Computed values

According to PBEsol on HSE06 geometries, an O vacancy (charge 0; 4.3 Å into the amorphous SiO2 from the interface at the C face (000-1) of 4H-SiC; nearest its centre are Si at 1.3 Å, Si at 1.4 Å and O at 2.3 Å) in a stack of nitrided SiO₂ on the 4H-SiC{0001} faces (remark: atoms' shifts narrowly missed their lab check; one small model of the interface) has an initial-state Si 2p binding-energy shift caused by the defect (one atom 1.3 Å from the defect's centre) of -0.07 eV, an initial-state Si 2p binding-energy shift caused by the defect (one atom 1.4 Å from the defect's centre) of -0.09 eV, an initial-state O 1s binding-energy shift caused by the defect (one atom 2.3 Å from the defect's centre) of 0.08 eV, an initial-state O 1s binding-energy shift caused by the defect (one atom 2.4 Å from the defect's centre) of 0.09 eV, an initial-state O 1s binding-energy shift caused by the defect (one atom 2.5 Å from the defect's centre, the lower in value of 2 sorts there) of -0.02 eV and an initial-state O 1s binding-energy shift caused by the defect (one atom 2.5 Å from the defect's centre, the higher in value of 2 sorts there) of 0.05 eV.